DFT results

Within r²SCAN, Mg3ZnS4 (space group P-43m) is found to have an electronic permittivity of 4.13, a lowest optical vibration at Γ of 110 cm⁻¹, a highest vibration at Γ, with the longitudinal shift of 425 cm⁻¹ and a mean frequency of the polar vibrations of 312 cm⁻¹.

CdNd₂O₂Se₂ (space group P4₂/nmc, #137) was studied in r²SCAN with independent particles and HSE06's gap, at 589 nm (remark: 4f levels left out), where its birefringence at 589 nm, if that lies below the direct gap equals 0.059 and its refractive index at 589 nm, if that lies below the direct gap equals 2.54.

AgCeOP (space group R3̄m, #166) was studied in r²SCAN+rVV10, where its formation energy equals -1.84 eV/atom.

Within Kwant, on bands from HSE06 with spin-orbit coupling, PtIn6Ge2O9 (space group Fm-3m) (donors: 10, acceptors: 10, bias: 0.3, permittivity: 8.38) (remark: or less, for an indirect gap, without phonons, with a chosen permittivity of 8.38) is found to have a peak forward tunnelling current of -6 log₁₀ of A/cm².

Within r²SCAN, Ca3Bi4 (space group Fdd2) is found to have a formation energy of -0.79 eV/atom.

BaIr₅La₈ (space group C2/m, #12) was studied in r²SCAN, where its density equals 7.72 g/cm³, its energy above competing phases equals 6 meV/atom, its cohesive energy equals 5.60 eV/atom and its states at Fermi level equals 0.72 per eV per atom.

Zn3Mo2O9 (space group P21/m) was studied in r²SCAN, where its bulk modulus equals 51 GPa.

Within HSE06, ordered Mg₀.₄Cd₀.₆Se₀.₂S₀.₈ (space group I4̄m2, #119) is found to have a net magnetic moment of 0.00 μB/atom.

Within r²SCAN+rVV10, Ag₃Cs₂P₂Rb (space group R3̄m, #166) is found to have a bulk modulus of 26 GPa.

Within r²SCAN+rVV10, Cd₂Cl₅Cs (space group P2₁/m, #11) (nonmagnetic calculation) is found to have a formation energy of -1.62 eV/atom.

Within r²SCAN, SSiTe (space group P1̄, #2) is found to have a formation energy of -0.40 eV/atom.

zinc-blende BeSe (space group F-43m) was studied in r²SCAN, from the elastic constants, where its longitudinal sound speed of a polycrystal equals 6.05 km/s, its shear sound speed of a polycrystal equals 3.66 km/s and its Debye temperature from the elastic constants equals 464 K.

CaLiSb (space group Pnma, #62) was studied in r²SCAN, where its electron-phonon coupling λ with 0.05 electrons per atom in r2SCAN equals 0.13, its logarithmic mean energy of the phonons that couple with 0.05 electrons per atom in r2SCAN equals 17.7 meV, its superconducting temperature by anisotropic theory with 0.05 electrons per atom in r2SCAN equals 0.0 K and its superconducting temperature with 0.05 electrons per atom in r2SCAN equals 0.0 K.

BPt₃Th (space group P4mm, #99) was studied in r²SCAN, where its volume equals 16.7 Å³/atom.

Within anisotropic Eliashberg theory in r²SCAN, HfSiW (space group Pnma, #62) is found to have a superconducting temperature by anisotropic Eliashberg theory in r2SCAN of 0.0 K.

Within r²SCAN, LaPd2Sb2 (space group P4/nmm) is found to have a density of 8.60 g/cm³, an energy above competing phases of -16 meV/atom, a cohesive energy of 4.40 eV/atom and a states at Fermi level of 0.35 per eV per atom.

Sr3TiNb4O15 (space group Pc) was studied in DD-r²SCANH with spin-orbit coupling, where its excess of the least direct gap over the band gap by DD-r2SCANH equals 0.50 eV.

double perovskite tricalcium tellurate was studied in G0W0 with the Bethe-Salpeter equation (from r²SCAN) (remark: estimated for the indirect exciton, with the direct one at 5.39 eV), where its calculated optical gap by G0W0 and the Bethe-Salpeter equation equals 5.07 eV.

Within r²SCAN+rVV10, MgSb4Se7 (space group P-3m1) is found to have a net magnetic moment of 0.00 μB/atom.

AuBr₂ (space group C2/m, #12) was studied in r²SCAN+rVV10, where its largest atomic moment equals 0.34 μB, its magnetisation equals 0.00 T, its size of the spin polarisation at Fermi level equals 0.00 % and its lead of parallel spins over the best other order equals -16 meV per magnetic atom.

Zn2TeS (space group P-4m2) was studied in r²SCAN+rVV10, averaged at 300 K, where its mean hole mass equals 0.45 mₑ.

Within r²SCAN, the (021) surface of Hf4O (space group Cmce) is found to have a surface energy of 2.15 J/m2.

ordered In₀.₂₅Al₀.₇₅Te (space group P6₃mc, #186) was studied in HSE06, on the structure from HSEsol, where its electronic permittivity in HSE06 equals 7.15.

Within AMSET without the carriers' screening of phonons (r²SCAN's bands fitted to HSE06's, with spin-orbit coupling), AsGaSZn (space group R3m, #160) is found to have a mobility of electrons at 900 K by AMSET of 123 cm²/(V s), a peak power factor with electrons at 900 K by AMSET of 11.0 μW/(cm K²), a Seebeck coefficient with 10¹⁹ electrons per cm³ at 900 K by AMSET of -216 μV/K, a peak figure of merit with electrons at 900 K for an assumed lattice of 0.48, a mobility of electrons at 900 K by AMSET along the second-best axis of 123 cm²/(V s) and a rate at which polar phonons scatter electrons in the pure crystal at 900 K of 73.3 per ps.

CuSe₂Tl (space group I4̄2d, #122) was studied in r²SCAN+rVV10, where its spin polarisation of the current, negative for the minority spin equals 0.00 %, its root-mean-square Fermi velocity equals 2.24 10⁵ m/s, its lowest plasma frequency of any direction equals 0.23 eV, its plasma frequency along a equals 0.28 eV, its plasma frequency along b equals 0.28 eV and its plasma frequency along c equals 0.23 eV.

CaHo6Se8 (space group Fm-3m) was studied in r²SCAN, where its shear modulus equals 46 GPa and its Young's modulus equals 115 GPa.

AlLiSe₄Zn₂ (space group I4̄2m, #121) was studied in HSE06, where its net magnetic moment equals 0.00 μB/atom.

Within r²SCAN+rVV10, ordered CdTe₀.₂₅Se₀.₇₅ (space group P4̄3m, #215) is found to have a density of 5.66 g/cm³, an energy above competing phases of 11 meV/atom and a cohesive energy of 2.65 eV/atom.

Within r²SCAN, Zn3InGaO6 (space group R3m) is found to have a formation energy of -1.78 eV/atom.

Ti3GeO8 (space group P2/m) (temperature: 300, grain: 20, mass of: Ge, mass: 47.9) was studied in Boltzmann equation in the hybrid HSE06, with Ge's mass set to 47.9, where its mean lattice thermal conductivity in grains of 20 nm at 300 K by the Boltzmann equation in HSE06, with one element's mass changed equals 3.88 W/(m K).

Within HSE06, intrinsic part, bands filled at 300 K, Ba₃O₇Os (space group P4/mbm, #127) is found to have a spin Hall conductivity in HSE06 of 5 ħ/e S/cm and a spin Hall conductivity in HSE06 with the spin along its own flow of 1 ħ/e S/cm.

The (112) surface of Zr4Ga5 (space group I4/mmm) was studied in r²SCAN, where its work function equals 4.01 eV.